Simulation summary

1. Cl on O's site in a stack of amorphous HfO2 between TiN(001) electrodes with 5.2 more O per nm², 2.3 Å from the electrode's outer plane at interface 1, at a site bonded to 1 Hf + 1 Ti, 8.6×10¹³ per cm²: r2SCAN (remark: one site in one model; only its sign was checked against measurements) shift of the electron barrier (positive if the effective work function rises) -0.04 eV
2. N_O in orthorhombic Hf0.5Zr0.5O2 between TiN(111) electrodes with 5.6 extra O per nm², N = 6.3×10¹³ cm⁻², 1.5 Å from the electrode's outermost plane at interface 1, site with 2 Hf and 3 Ti bonds: HSE06 (remark: one site in one model; run without spin; only its sign was checked against measurements) shift of the electron barrier (positive if the effective work function rises) 0.12 eV
3. H interstitial in a Ti3AlC(001)/monoclinic HfO2(001)/Ti3AlC(001) stack, N = 7.5×10¹³ cm⁻², 1.8 Å from the electrode's outermost plane at interface 1: PBEsol (remark: one site in one model; the oxide holds a little charge at the Fermi level; only its sign was checked against measurements) shift of the electron barrier (positive if the effective work function rises) 0.01 eV